{"compound": "cubic SrTiO3 (Pm-3m) with Cl on 2.08% of the O sites (1.0×10²¹ cm⁻³)", "system": "periodic array of neutral dopants, at the undoped r2SCAN lattice, site symmetry 4/mmm", "method": "r2SCAN", "remark": "not checked against measurements; forms that distort the whole host were lower", "mean nearest-neighbour distance of chlorine [Å]": 2.282, "off-site displacement of the chlorine atom [Å]": 0.00, "average bond length of the replaced host atom before doping [Å]": 1.953}